trigonal Hf1 S6 V2 (P-31m, #162) was studied in r2SCAN+D3(BJ)+SOC, where its net magnetic moment equals 0.22 μB/atom.
Within PBEsol+U, MnTa2O6 (C2/m) is found to have a net magnetic moment of 0.56 μB/atom.
Within r²SCAN, tetragonal Mn1 Te4 Zn3 (P-42m, #111) is found to have a net magnetic moment of 0.00 μB/atom.
rhombohedral Ag2 Au1 Co1 (R3m, #160) was studied in HSE06, where its net magnetic moment equals 0.49 μB/atom.
MnSe2 (P-3m1) (on the lattice of MnS2) was studied in BEEF-vdW, where its net magnetic moment equals 0.89 μB/atom. Experiment gives MnSe2 (P-3m1) a saturation moment per atom of 1.3 μB (monolayer, film, approximate, MBE-grown on GaSe-seeded GaAs).
TiPd5Si4 (P4/mmm) (on the lattice of TiRu5Si4) was studied in PBEsol+SOC, where its net magnetic moment equals 0.05 μB/atom.
cubic Al1 Co7 (Fm-3m, #225) was studied in optB88-vdW, where its net magnetic moment equals 1.18 μB/atom.
Mg3NiO4 (Pm-3m) (+3% uniaxial strain along [110]) was studied in LDA, where its net magnetic moment equals 0.00 μB/atom.